Simulation summary

formula	space group	functional	result
Na2BiNpSe4	P2/m	r²SCAN+rVV10 shifted to the HSE06 gap	refractive index at 589 nm nearly normal to the ab plane 2.75; refractive index for 589 nm light polarised at an angle of 5° to the a-axis 2.99; RI at 589 nm (along b) 3.43
tetragonal Rh$_2$PtZn	I$\bar{4}$m2	r²SCAN	DOS at the Fermi level (SOC included) 0.73 per eV per atom; E$_{coh}$ (SOC) 4.54 eV per atom
monoclinic CaAsP	C2	r²SCAN	elastic stiffness constant C$_{44}$ 35.8 GPa; elastic stiffness constant C$_{55}$ 33.7 GPa; elastic stiffness constant C$_{66}$ 34.7 GPa; elastic stiffness constant C$_{15}$ 0.1 GPa; elastic stiffness constant C$_{25}$ -7.8 GPa; elastic stiffness constant C$_{35}$ -11.9 GPa
cubic Y$_3$AgC	Pm$\bar{3}$m	r²SCAN	volume per atom 23.5 Å³/atom
tetragonal La$_2$YMg	P4/mmm	r²SCAN	nearest-neighbour bond length d(La–Mg) 3.44 Å; nearest-neighbour bond length d(La–Y) 3.67 Å
tetragonal Sc$_2$IrPd	P4/mmm	r²SCAN	number of 3d electrons per scandium atom in filled states 1.8; scandium 3d band centre (filled states only, Fermi level at zero) -2.80 eV; number of 5d electrons per iridium atom in filled states 8.1; iridium 5d band centre (filled states only, Fermi level at zero) -2.97 eV; number of 4d electrons per palladium atom in filled states 9.3; palladium 4d band centre (filled states only, Fermi level at zero) -3.82 eV
monoclinic europium thiosilicate	P2$_1$/m	HSE06	calculated minimum vertical gap between the valence and conduction bands 2.04 eV
monoclinic Pb$_2$Cu$_2$Cl$_7$	C2/m	r²SCAN+rVV10	hole mass 13° off [10$\bar{1}$] 2.3 m₀; hole mass 5° off [101] 4.9 m₀; hole effective mass along the b axis 23 m₀
Ba5Os3O15Cl	P63cm	r²SCAN	volume per atom 17.0 Å³/atom
Rb2CdSnSe4	I-42m	r²SCAN+rVV10	CBM effective mass 0.33 m₀
cubic Ba$_2$PdZrO$_6$	Fm$\bar{3}$m	r²SCAN	band gap pressure coefficient 25.6 meV/GPa; calculated dE_g/d ln V -4.23 eV; calculated slope of the minimum direct gap vs. ln(V/V$_0$) -4.23 eV; bulk modulus B 165 GPa
monoclinic Li$_2$TiSe$_3$	C2/m	r²SCAN+SOC	valence-band spin-orbit splitting Δ$_{SO}$ 0.43 eV; spin splitting of the valence band 0.00 meV; spin-splitting parameter α of the valence band 0.00 eV Å; conduction-band spin splitting Δ$_c$ 0.00 meV; spin-splitting parameter α of the conduction band 0.00 eV Å